Within LDA on r2SCAN+rVV10 geometries, a substrate-free HfO2 film with a thickness of 2 cation layers, cut parallel to the (001) plane of the polar Pca21 crystal (polar direction [001], H2O taken up on top and bottom (2 each per 26 Å² cell), faces identified by the polarization of the freshly cut slab) (remark: not checked against measurements; the film left that phase as it relaxed, and what it became depends on the search) is found to have an excess energy per surface area (mean of both faces, relative to the crystal and free H2O at 0 K) of -0.587 J/m² and an energy relative to the bulk monoclinic (P21/c) phase and free H2O at 0 K of -431.5 meV per cation.
adsorbed B2H6 on a fluorinated monoclinic ZrO2 (-111) surface carrying 18.0 F atoms per nm² (molecularly adsorbed at 0.75 per nm²) was studied in RPBE-D3//r2SCAN+rVV10 (remark: not checked against measurements; the surface is metastable, as it has a lower form), where its adsorption energy (negative if bound) equals -0.23 eV.
sulfur at a Σ7 (321)[-111] symmetrical tilt grain boundary in body-centered cubic molybdenum (interstitial impurity, 5.38 impurity atoms per nm²) was studied in r2SCAN + Landauer transport (remark: this method missed its lab check on pure metals' clean boundaries; may not be converged), where its specific resistance added to the clean boundary's equals 0.314 fΩ m², its specific resistance equals 1.08 fΩ m², its mean electron reflection probability equals 56.3 % and its Landauer conductance per area equals 0.5206 ×10¹⁵ S/m².
Within PBEsol on HSE06 geometries, a vacancy–Si defect pair (V_Zn–Si_Zn) in wurtzite ZnO (P63mc) (charge +2, spin 1, about Cs symmetry, nucleus: Si with 4 O at 1.62 to 1.68 Å, part of the defect, 4.85 Å from the atom with the most spin) (remark: the isotropic part lacks core polarization) is found to have an isotropic ²⁹Si hyperfine coupling a of 0.24 MHz and an axial ²⁹Si hyperfine coupling b (A∥ = a + 2b) of -0.06 MHz.
the gas-phase dissociative ionization e⁻ + AlH3(NMe3) → AlH2(NMe3)⁺ + H + 2 e⁻ was studied in ωB97M-V//ωB97X-D3(BJ) (remark: not checked against measurements), where its thermochemical threshold energy at 0 K equals 8.94 eV.
the reaction Ir(CH2CHCH2)3* → Ir(CH2CHCH2)2* + CH2CHCH2* on Ir(111) was studied in harmonic transition-state theory on RPBE//rev-vdW-DF2 (remark: only an estimate, as no saddle converged; the reactant is unbound in this method, so this means little), where its log10 of the forward rate constant in s⁻¹ (200 °C) equals 2.6, its log10 of the forward rate constant in s⁻¹ (300 °C) equals 4.4 and its log10 of the forward rate constant in s⁻¹ (400 °C) equals 5.6.
Within optB86b-vdW, 5L-WSe2 in the AbA-BcB-AbA-BcB-AbA configuration (stacking sequence read from the bottom up, capital letters denote anions) (remark: not checked against measurements) is found to have a spacing between the facing atomic planes of layers 1 and 2 (from the bottom) of 3.197 Å, a spacing between the facing atomic planes of layers 2 and 3 (from the bottom) of 3.198 Å, a spacing between the facing atomic planes of layers 3 and 4 (from the bottom) of 3.198 Å and a spacing between the facing atomic planes of layers 4 and 5 (from the bottom) of 3.197 Å.
N_O in amorphous In-Ga oxide (In:Ga = 2:1) (threefold O site in the pristine host with Ga at 1.85 Å and In at 2.07 and 2.11 Å, EF = EC, ½N2 and ½O2 as references) was studied in HISS (remark: a learned potential made the glass; not checked against measurements, and a related check on crystals missed; one site in one model; may include the glass's own relaxation), where its formation energy (charge +1) equals 6.60 eV and its formation energy (charge -1) equals 3.98 eV.